First-principles data

| Formula | System | Theory | Remark | log10 rate constant (cm3 molecule-1 s-1, 100 °C, high-P limit) | log10 rate constant (cm3 molecule-1 s-1, 200 °C, high-P limit) | log10 rate constant (cm3 molecule-1 s-1, 300 °C, high-P limit) | log10 rate constant (cm3 molecule-1 s-1, 400 °C, high-P limit) |
|---|---|---|---|---|---|---|---|
| gas-phase reaction MoCl5 + SiH3NHSiH3 → Mo(N(SiH3)2)Cl4 + HCl | second reactant: a molecular model of an imide bridge; surface modeled: silicon nitride | transition-state theory with Eckart tunneling on PBE0-D3(BJ)//ωB97X-D3(BJ) (ωB97X-V for some structures) | not checked against measurements | -19.6 | -18.8 | -18.3 | -17.8 |
| gas-phase proton-transfer reaction AlF3 + H2O2 → Al(OOH)F2 + HF | - | transition-state theory with Eckart tunneling on PW6B95-D3(BJ)//ωB97X-D3(BJ) | the same calculation in ωB97M-V missed its lab check on rates; overstated, as the saddle lies below the reactants; the pair may be trapped as a complex | -13.7 | -13.5 | -13.4 | -13.3 |
| gas-phase reaction RuO4 + Si(OH)(NH2)3 → RuO3(OSi(NH2)3)(OH) | second reactant: a molecular model of a silanol on nitride; surface modeled: silicon nitride | transition-state theory with Eckart tunneling on CCSD(T)//ωB97X-D3(BJ) | not checked against measurements; its basis overbinds saddles with such heavy atoms, so the barrier is probably too low | -29.9 | -26.8 | -24.8 | -23.3 |
| vapor-phase ligand metathesis of GeCl4 with Zn(C2H5)2 giving GeCl3CH2CH3 and Zn(C2H5)Cl | - | transition-state theory with Eckart tunneling on PW6B95-D3(BJ)//ωB97X-D3(BJ) | not checked against measurements | -23.4 | -21.7 | -20.6 | -19.8 |
| silylation channel of the gas-phase Ti(CH3)Cl3 + SiH4 reaction leading to Ti(SiH3)(CH3)Cl2 + HCl | - | transition-state theory with Eckart tunneling on ωB97M-V//ωB97X-D3(BJ) | not checked against measurements | -40.1 | -34.4 | -30.6 | -27.9 |
| gas-phase reaction HCl + Si(OH)(OSiH3)3 → H2O + SiCl(OSiH3)3 | second reactant: a molecular model of a lone silanol; surface modeled: silica | transition-state theory with Eckart tunneling on CCSD(T)//ωB97X-D3(BJ) | not checked against measurements | -28.5 | -25.5 | -23.6 | -22.1 |
| gas-phase proton-transfer reaction HfF4 + HCl → HfClF3 + HF | - | transition-state theory with Eckart tunneling on r2SCAN-D4//ωB97X-D3(BJ) | the same calculation in ωB97M-V missed its lab check on rates | -12.8 | -12.7 | -12.6 | -12.6 |
| the gas-phase reaction MoOF4 + SiH3OH → Mo(OSiH3)(OH)F4 | second reactant: a molecular model of a lone silanol, in its smallest model; surface modeled: silica | transition-state theory with Eckart tunneling on r2SCAN-D4//ωB97X-D3(BJ) (ωB97X-V for some structures) | not checked against measurements | -23.4 | -21.7 | -20.5 | -19.6 |